crystal & symmetry & system & method & remark & result \\
\hline
the reaction Al(CH3)2Cl* → Al(CH3)Cl* + CH3* on Al/Ni-terminated NiAl(110) precovered with 3.0 Me-amd per nm² & - & 1.64 nm² cell, Me-amd: N,N'-dimethylacetamidinate & r2SCAN+rVV10//rev-vdW-DF2 & the same calculation in rev-vdW-DF2 missed its lab check on clean surfaces' barriers; any barrier to entering the layer is left out & transition-state energy referenced to the vapor-phase reactant -0.14 eV \\
vitreous As2Se3 & - & reaction As-Se + HF → As-F + H-Se of one molecule with one As-Se bond, at one 2.49 Å bond picked for a low transition state, with the attacked As bonded to 3 Se, and the leaving Se to 2 As at an angle of 90° to the bond & rev-vdW-DF2 on r2SCAN+rVV10 geometries & not checked against measurements; a learned potential made the glass & energy of the pre-reaction complex relative to the gas-phase molecule and the bare glass -0.24 eV \\
amorphous InGaO_x (In/Ga = 1/5) & - & Ga atom (bonded to 4 O; 3.49 Å from the defect) at an O vacancy (charge 0; the missing O was bonded to 3 Ga; nearest metals Ga at 1.4 Å, Ga at 1.8 Å, Ga at 2.2 Å, Ga at 3.4 Å and Ga at 3.4 Å) & r2SCAN & not checked against measurements; a learned potential made the glass; with the core hole its sign may differ & Ga 1s binding energy shift without final-state effects, relative to the Ga average in the defect-free film 0.37 eV; initial-state Ga 1s core-level shift (CLS) from the same atom's binding energy in the pristine structure 0.54 eV \\
gaseous SrS & - & name: strontium monosulfide & binary-encounter-Bethe (BEB) theory on G0W0 levels//ωB97X-D3(BJ) & not checked against measurements & rate coefficient for ionization by electron impact (Maxwell–Boltzmann distribution, k_BT_e = 2 eV) 6.8e-15 m³/s; rate coefficient for ionization by electron impact (Maxwell–Boltzmann distribution, k_BT_e = 3 eV) 2.5e-14 m³/s; rate coefficient for ionization by electron impact (Maxwell–Boltzmann distribution, k_BT_e = 5 eV) 8e-14 m³/s; rate coefficient for ionization by electron impact (Maxwell–Boltzmann distribution, k_BT_e = 10 eV) 2.2e-13 m³/s \\
amorphous SiO2 terminated with 2.1 OSiMe3 and 2.1 OH per nm² & - & N atom (in C5H9N2, which has no bond to the surface; bonded to 3 C; one of 2 alike) of reacted 1,3-dimethylimidazol-2-ylidene (turned into C5H9N2 (with H from the slab, with no bond to the surface)), coverage 0.69 per nm² & HSE06 ΔSCF on r2SCAN+rVV10 geometries & not checked against measurements; one small patch, and a learned potential made the glass; the surface is metastable, as it has a lower form; other products may be lower & N 1s CLS relative to N with 3 C neighbors in the gaseous NHC IMe 1.37 eV \\
hydroxylated anatase TiO2 (001) facet with 4.7 singly coordinated OH groups per nm² & - & O atom (bonded to C and Hf) of intact adsorbed Hf(OMe)4, coverage 0.78 per nm² & HSE06 ΔSCF on r2SCAN+rVV10 geometries & its lab check passed, but had no case like this; the real surface's full reconstruction is left out & O 1s binding energy (referenced to the vacuum level of the adsorbate-free surface, calibrated to one measured line) 536.95 eV; O 1s relative binding energy (substrate line set to zero) 1.19 eV \\
AlN (P63mc) with S on 2.78% of the N sites (1.3×10²¹ cm⁻³) & - & periodic array of neutral dopants, at the undoped r2SCAN lattice, site symmetry m, no spin-orbit coupling & TASK on r2SCAN geometries & not checked against measurements & S contribution to the conduction band minimum 1.1 %; exchange splitting of the conduction band minimum (minority minus majority spin) -0.123 eV \\
adsorbed cobalt cluster of 5 atoms on single-layer MoTe2 & - & lowest form found, unreacted with the surface & rev-vdW-DF2 & the same calculation in r2SCAN+rVV10 missed its lab check; an atom lies within the surface; includes the cost of raising sunken adatoms to the surface; rests on an intact structure that is metastable against reacting with the surface & binding energy per atom relative to isolated adatoms (positive = bound) -0.61 eV \\
monoclinic ZrO2 & P21/c & Hf on Zr's site next to Nb on Zr's site, charge -1, spin 1, about C1 symmetry, nucleus: O with 2 Zr at 2.01 to 2.09 Å and 1 Nb at 2.14 Å, 2.14 Å from the atom with the most spin & HSE06 & - & integrated p spin density inside the atomic PAW sphere 0.008 electrons \\
O interstitial in 2:1:2 (In:Ga:Zn) amorphous In-Ga-Zn oxide & - & at a site where it rests at charge 0 as a peroxide ion, with O bonded to Ga at 1.88 Å, In at 2.24 Å, and O bonded to In at 2.19 Å, In at 2.24 Å & DD-PBE0 & a learned potential made the glass; not checked against measurements, and a related check on crystals missed; a single hole may be bound too weakly; one site in one model; includes a lasting rearrangement of the glass; a lower form of another sort isn't counted & (0/-) CTL below the CBM 0.68 eV; (-/2-) CTL below the CBM 1.67 eV; (0/-) CTL above the VBM 2.42 eV; (-/2-) CTL above the VBM 1.43 eV \\
α-Al2O3 & #167 & pair made of Hf replacing Al and Hf replacing Al, charge -1, spin 1/2, about Ci symmetry, nucleus: Al with 6 O at 1.84 to 2.00 Å, 2.91 Å from the atom with the most spin, mean of 2 alike & PBEsol on HSE06 geometries & the isotropic part lacks core polarization & isotropic ²⁷Al HFCC 11.4 MHz; ²⁷Al dipolar hyperfine coupling b (A_∥ = a_iso + 2b) 0.39 MHz \\
first intermediate in the aqueous cleavage of the Si-N bond of Si(NHSiH3)2(NH2)-NH2 (a cluster model of silicon nitride) by two HF & - & 3 further explicit waters, etchant at 1 mol/L, its parts already together, associative path; at this point: adduct & B3LYP-D4/C-PCM & - & Si-N bond distance (bond to the leaving group) 2.009 angstrom; interatomic distance between Si and F in the new bond 1.730 angstrom; angle of the new bond relative to the bond to the leaving group 178 ° \\
diffusion of the Ti self-interstitial along the (131) twin boundary in C54 TiSi2 & - & with a the shortest axis and c the longest & RPBE & not checked against measurements & defect segregation energy with respect to bulk TiSi2 (negative = bound) -0.89 eV \\
Cu(CH3NC(CH2)NCH3) adsorbed on Al/Cu-terminated θ-CuAl2(101) & - & - & rev-vdW-DF2 & - & shortest adsorbate-to-substrate Cu–Al bond distance 2.44 angstrom; shortest Cu(adsorbate)–Cu(surface) bond length 2.65 angstrom; shortest adsorbate-to-substrate N–Al bond distance 1.93 angstrom; shortest adsorbate-to-substrate N–Cu bond distance 2.13 angstrom; C–C bond length in the adsorbate 1.35 angstrom; internal Cu-N bond length of the adsorbate 2.10 angstrom \\
bare MgO(100) & - & C atom (bonded to H, O and 2 C) of intact adsorbed iPrOH, coverage 0.71 per nm² & PBEsol ΔSCF on r2SCAN+rVV10 geometries & - & C 1s binding energy (referenced to the vacuum level of the adsorbate-free surface, calibrated to one measured line) 291.29 eV \\
interstitial H near the interface of Al2O3 on Si(001) & - & 0.2 Å into the amorphous Al2O3 from interface 1, the upper (001) face of Si against Al2O3, bonded to 1 O at charge +1, bonded to 1 Si at charge -1 & HSE06 & one site in one model; its rebonding leaves an atom further out short of a bond & spin-only total magnetic moment of the supercell, charge state 0 1 μ_B; minimum bond length at the H atom (H–Si bond), charge state 0 1.468 angstrom; IAO charge of the H atom, charge state 0 -0.06 e; max. Hirshfeld spin per atom (Si, q = 0) 0.52 μ_B \\
HCOOH(a) → CHOH(a) + O(a) on the Ru(0001) surface with a preadsorbed oxygen density of 5.9 atoms/nm² & - & 1.02 nm² cell & harmonic transition-state theory on rev-vdW-DF2 & this method missed its lab check on clean surfaces' barriers; the barrier may be too high, as the path starts above the reactants' lowest state & log₁₀ of the forward rate constant k_f (s⁻¹) at 200 °C -0.2; log₁₀ of the forward rate constant k_f (s⁻¹) at 300 °C 2.0; log₁₀ of the forward rate constant k_f (s⁻¹) at 400 °C 3.5; base-10 logarithm of the per-site reverse rate constant in s⁻¹ at 300 °C and unit coverages 5.2 \\
ordered Mg0.5Zn0.5Se & #115 & C replacing Zn, an ordered alloy & G₀W₀@r2SCAN + r2SCAN+rVV10 relaxation energies & the host's gap may be too narrow; not converged with the cell's size; not checked against measurements & (2+/+) CTL above the VBM 1.48 eV; (+/0) CTL above the VBM 1.79 eV; (0/-) CTL above the VBM 2.64 eV \\
amorphous GaZnO_x (Ga/Zn = 5/1) & - & O atom (of a hydroxyl; neighbours Ga at 1.87 Å (which has 4 O), Ga at 2.19 Å (5 O); H at 0.972 Å; 0.97 Å from the defect) at interstitial H (charge +1; as a hydroxyl; nearest metals Ga at 2.3 Å, Ga at 2.8 Å, Ga at 2.9 Å, Zn at 2.9 Å and Ga at 3.1 Å), 1 eV broadening, energy scale calibrated to ZnO's measured peak & r2SCAN with a full core hole & such values missed their lab check; a learned potential made the glass & X-ray absorption onset E_onset at the O K edge (0.25 Mb criterion) 533.64 eV; center of mass of the O K-edge XAS spectrum between 528 and 548 eV 539.12 eV; O K-edge XAS peak position (1st of 2 peaks) 536.3 eV; hν at the 2nd of 2 O K-edge absorption maxima 539.2 eV \\
wurtzite AlN with Mg on 25% of the cation sites and Zr on 25% of the cation sites, with the dopants confined to every second basal plane & - & stress-free, Al24Mg12Zr12N48 cell, uniform polarization reversal through the layered hexagonal structure & PBEsol & the same calculation in r2SCAN+rVV10 missed its lab check; real films switch at far lower fields & intrinsic switching field from the maximum slope of the energy path, forward 8.1 MV/cm; intrinsic coercive field from max. dE/dP along the path, backward switching 8.2 MV/cm \\
bare β-Ga2O3 (010) surface & - & C atom (in C4H10Ga; bonded to 3 H and C; 2.4 Å above the adsorbate-free surface's top heavy atom) of reacted GaEt3 (split into C4H10Ga (on O) and C2H5 (on Ga)), coverage 0.73 per nm² & PBEsol ΔSCF on r2SCAN+rVV10 geometries & its lab check passed, but had no case like this; the surface is metastable, as it has a lower form; other products may be lower & C 1s binding energy (referenced to the vacuum level of the adsorbate-free surface, calibrated to one measured line) 290.08 eV \\
amorphous In-Ga-Zn oxide (In:Ga:Zn = 1:3:6) & - & O atom (bonded to 2 Ga and 1 Zn; 2.97 Å from the defect) at an O vacancy (charge 0; the missing O was bonded to 1 Ga and 3 Zn; nearest metals Ga at 1.6 Å, Zn at 1.6 Å, Zn at 2.1 Å, Zn at 2.4 Å and Ga at 3.4 Å) & LAK on r2SCAN geometries & such values missed their lab check; a learned potential made the glass & ¹⁷O C_Q 4.62 MHz \\
diamond-cubic Ge & Fd-3m & Mn on Ge's site, neutral, 3 unpaired electrons & PBEsol & from a small supercell, whose images affect the defect strongly; the host's gap nearly or wholly closes in this functional & Mn self-force constant along the softest principal axis 9.2 eV/Å²; middle eigenvalue of the on-site force-constant matrix of Mn 9.2 eV/Å²; maximum principal value of the onsite force-constant tensor Φ_ii of the manganese atom 10.2 eV/Å² \\
Ta & #229 & interstitial Fe diffusion & r2SCAN & - & QTAIM (Bader) net atomic charge of Fe at the saddle point -1.18 e; μ(Fe) at the transition state 0 μ_B; defect relaxation volume in the saddle-point configuration 16.2 Å3; minimum Fe-Ta distance at the transition state 2.19 angstrom \\